First-principles data

Zn4S3Te [Cm], Cl substituting for S (site 5 of 6), 1 in 12 | r2SCAN | substitutional energy: 1.71 eV
Y$_{2}$MnS$_{4}$ [Cmc2$_{1}$, no. 36], nitrogen-for-sulfur substitution (site 4 of 4), 1 in 16 | HSE06 (remark: not the ground state) | substitutional energy: 3.06 eV
CaAl2Te4 [Cccm], Si substituting for Al, 1 in 12 | PET-MAD-S 1.6 (machine-learned potential) | substitutional energy: 1.59 eV
wurtzite GaAs [P6$_{3}$mc, no. 186], indium-for-gallium substitution, 1 in 18 | HSE06 (remark: doubtful: it includes the strain energy of another functional's geometry) | substitutional energy: 0.35 eV
Zr$_{2}$N$_{2}$Te [P-3m1, no. 164], tantalum-for-zirconium substitution, 1 in 12 | PET-OMAD-S (machine-learned potential) | substitutional energy: 1.68 eV
HfNb$_{2}$Mo$_{3}$N$_{6}$ [P312, no. 149], tantalum-for-niobium substitution (site 2 of 2), 1 in 6 | PBEsol | substitutional energy: 0.12 eV
Lu$_{2}$Si$_{2}$O$_{7}$ [C2/m, no. 12], hydrogen-for-oxygen substitution (site 3 of 3), 1 in 28 | r²SCAN+rVV10 | substitutional energy: 6.96 eV
Ag$_{2}$ZnSiO$_{4}$ [Pc, no. 7], mercury-for-zinc substitution, 1 in 4 | r²SCAN+rVV10 | substitutional energy: 3.10 eV